We ran ωB97M-V//ωB97X-D3(BJ) on gaseous Co(CF3)(CO)3 (name: tricarbonyl(trifluoromethyl)cobalt) (remark: a ground state's spin is unsure) and found that its singlet–triplet electronic energy gap (ET − ES) is 0.04 eV.
We ran B2GP-PLYP-D3(BJ)//ωB97X-D3(BJ) on gaseous RhCp(NCMe) (name: (acetonitrile)(cyclopentadienyl)rhodium) and found that its singlet–triplet electronic energy gap (ET − ES) is 0.70 eV.